First-principles data

PBEsol predicts that AgIn2 (space group Fm-3m) has a density of states within about 0.2 eV of the Fermi energy of 0.357 states/eV per atom, an average Fermi velocity of 12.56 10⁵ m/s, a directionally averaged bare plasma frequency of 8.004 eV and a direction-averaged ρλ of 10.02 10⁻¹⁶ Ω m². PBEsol predicts that TiPdPtGa (space group F-43m) (on the lattice of TiPdNiGa) has a density of states within about 0.2 eV of the Fermi energy of 0.731 states/eV per atom and an average Fermi velocity of 3.213 10⁵ m/s. PBEsol gives RhAg3Zn4 (space group P4/mmm) a density of states within about 0.2 eV of the Fermi energy of 0.264 states/eV per atom. r2SCAN gives Bi2Te3-type In2Te3 (space group R-3m) (+2.4% strain applied along the [0001] axis) a density of states within about 0.2 eV of the Fermi energy of 0.275 states/eV per atom. PBEsol predicts that Pt2CuAl (space group Cmmm) has a density of states within about 0.2 eV of the Fermi energy of 0.299 states/eV per atom, an average Fermi velocity of 7.500 10⁵ m/s, an isotropic shear modulus μ (Hill approximation) of 83.48 GPa, a polycrystalline Young's modulus (Hill) of 222.3 GPa, an energy relative to the P4/mmm phase of 47.15 meV atom⁻¹ and a VRH Poisson's ratio of 0.331. HISS+SOC gives Mg2LaZn2 (space group I4/mmm) ((110) in-plane biaxial strain of -2%) a density of states within about 0.2 eV of the Fermi energy of 0.617 states/eV per atom, a strain-induced change in total energy of 6.928 meV atom⁻¹ and an average in-plane stress (σ_xx + σ_yy)/2 (tensile > 0) of -2.418 GPa. LDA predicts that VMo5 (space group Cmmm) has a density of states within about 0.2 eV of the Fermi energy of 0.548 states/eV per atom. TPSS gives Al5Ni (space group P4/mmm) a density of states within about 0.2 eV of the Fermi energy of 0.386 states/eV per atom. r2SCAN+rVV10 predicts that ordered Zr0.25Ti0.75Zn (space group P4mm) has a density of states within about 0.2 eV of the Fermi energy of 0.777 states/eV per atom. HISS gives A15 Mo3Si (space group Pm-3n) a density of states within about 0.2 eV of the Fermi energy of 0.342 states/eV per atom. PBEsol+SOC predicts that MnCo4Ga3 (space group R-3m) ((0001) in-plane biaxial strain of -3.6%) has a density of states within about 0.2 eV of the Fermi energy of 0.519 states/eV per atom, a largest single-site spin moment (m_max) of 2.868 μ_B and a magnitude of the largest atomic orbital magnetic moment of 0.017 μ_B. HSE12s gives VHf2NbC4 (space group Cmmm) (on the lattice of VTa2NbC4) a density of states within about 0.2 eV of the Fermi energy of 0.289 states/eV per atom.